compound, symmetry, functional, lowest optical phonon at the zone centre (negative if imaginary) [cm⁻¹]
MgZnIn, "P-6m2, No. 187", PET-OMat-S (machine-learned potential), 66.42
K2CuIrH6, "P-3m1, No. 164", DFT (LDA), -39.95
TaCuZn2, "P4mm, No. 99", DFT-PBEsol, 111.0
HfPdZn4, "P4/mmm, No. 123", PET-OMAD-S (machine-learned potential), 76.21
Au2SbTe, R-3m, DFT-PBEsol, 56.58
Fe4Ir, "I4/m, No. 87", PET-OMat-S (machine-learned potential), 147.8
CeHg3, P63/mmc, MACE-MPA-0 (machine-learned potential), 16.75
SrSiV2O8, "P-3, No. 147", PET-OMat-S (machine-learned potential), 22.54
FeIrGa, "P-62m, No. 189", DFT-PBEsol, 66.03
SrCuZn3, "Cmcm, No. 63", DFT-PBEsol, 59.38
BaCuCrAs2, "I-4m2, No. 119", PET-OMat-S (machine-learned potential), 76.03
Pb4SSeTe2, Cm, PET-OMAD-S (machine-learned potential), 27.01